glassy TiSi₂O₆, one NO molecule, at one cell's bottleneck, in a ring of 3 Ti, 4 Si and 7 O atoms, centred 2.12 Å from the nearest atom of the undisturbed glass, closest contact O to O 2.47 Å; r2SCAN on r2SCAN+rVV10 geometries (remark: not checked against measurements; a learned potential made the glass; the search can miss sites where the gas takes an electron or reacts; the top is approximate, as no saddle converged); activation energy of permeability (peak of the lowest-barrier path across the glass, gas-phase reference): 1.06 eV; E_a for diffusion (highest transition state on the easiest route through the glass vs. the most stable site): 1.27 eV